Simulation summary

compound & symmetry & system & functional & remark & result \\
\hline
(101) ZrMg surface & #129 & thickness t = 8.7 Å & vdW-DF3-opt1 & - & WF 3.69 eV \\
SnZrHf & #62 & - & HSE06 & doubtful: it includes the strain energy of another functional's geometry & formation enthalpy -0.45 eV atom⁻¹ \\
(11-20) Al4CuTi2 surface & #160 & thickness t = 4.2 Å & r²SCAN & doubtful: the cells may differ in a second way, such as a distortion that only some of them made, so their differences needn't come from the stated change & mean nearest-neighbour (NN) spacing 2.573 angstrom; film thickness measured between the outermost atomic centers 2.890 angstrom; shortest interatomic distance d_min 2.406 angstrom \\
HfPdGe & P63mc & In substituting for Ge, 1 in 12 & HSE06 & - & mean density of states in a window of roughly ±0.4 eV centred on EF 0.113 states/eV per atom \\
InYS2 & #160 & - & PBEsol & - & bulk modulus K 46 GPa \\
B8 AlAs & - & Bi substituting for Al, 4.17% Bi & r²SCAN & - & a-axis length 3.777 angstrom; unit-cell edge length c 5.994 angstrom; ⟨d⟩ from the doped site to its 6 NNs 2.826 angstrom; volume change per atom 2.456 % \\
Ga11PdCa & #2 & neutral Ga-site vacancy (VGa) (7-fold site), simulation box of 26 atoms & rev-vdW-DF2 & - & mean density of states in a window of roughly ±0.4 eV centred on EF 0.367 states/eV per atom \\
SnWTe4 & #1 & - & optB88-vdW & - & mean density of states in a window of roughly ±0.4 eV centred on EF 0.600 states/eV per atom \\
NaCl-type GdP & - & - & r²SCAN & - & magnetization M 3.50 μ_B/atom \\
SnGaPd2Sr & #129 & neutral Sn-site vacancy (VSn), 30-site supercell, all Δμ = 0 relative to the elemental phases & PBEsol & - & energy of formation 2.28 eV \\
(001) Ir6Hf5Mg surface & #71 & thickness t = 19.6 Å & HSE06 & - & WF 4.54 eV \\
Ir4RuMn & #10 & - & TASK & - & magnetization M 0.44 μ_B/atom \\
Mo3MnV4 & #229 & - & PET-OMat-S (machine-learned potential) & - & bulk modulus K 217 GPa \\
SbSe2 & #12 & 2D sheet, 4-layer & HSE06+D3 & - & mean nearest-neighbour (NN) spacing 2.498 angstrom; thickness between the outermost atoms 18.37 angstrom; average spacing between adjacent layers 5.091 angstrom \\
Al2Ti2GeO9 & C2/m & - & r²SCAN & - & a-axis length 14.91 angstrom; b-axis length 5.662 angstrom; unit-cell edge length c 7.263 angstrom; conventional unit cell angle β 111.4 degrees \\
Ga3RhLa & #107 & - & PET-OMAD-S (machine-learned potential) & - & wavenumber of the lowest-lying optical phonon at the Brillouin zone centre (negative if imaginary) 67.29 cm-1 \\
NiAl3 & Pnma & As substituting for Al (3-fold site), 1 in 24 & MVS & - & mean density of states in a window of roughly ±0.4 eV centred on EF 0.242 states/eV per atom \\
In3SbSe2 & #139 & neutral Sb-site vacancy (VSb), simulation box of 30 atoms & PBEsol & - & mean density of states in a window of roughly ±0.4 eV centred on EF 0.305 states/eV per atom \\
NbTe4 & #15 & - & mBEEF & - & calculated HOMO-LUMO energy gap ΔEHL 0.000 eV \\
TiWNi2Si2 & P21/m & (010) surface, 9.0 Å film & OFR2 & - & mean density of states in a window of roughly ±0.2 eV centred on EF 0.699 states/eV per atom \\
Ni4Zr3Sb2As2 & #42 & neutral As-site vacancy (VAs), simulation box of 33 atoms & r2SCAN+rVV10 & doubtful & total spin moment ms of the cell 0.926 μB \\
(001) B1 CeSb surface & - & thickness t = 12.5 Å & PBEsol & - & magnetization M 0.41 μ_B/atom \\
GaGe2Bi & - & thin film exposing the (110) face, approximately 8 Å thick, with Sb on the outermost Bi sites & r²SCAN & - & mean density of states in a window of roughly ±0.2 eV centred on EF 0.161 states/eV per atom \\
GeGa4Se7 & #7 & As incorporated on the Se sublattice (AsSe) (site 2 of 7), substituted fraction x = 1/28 & r2SCAN+D3(BJ) & doubtful: it includes the strain energy of another functional's geometry & energy of substitution 1.73 eV \\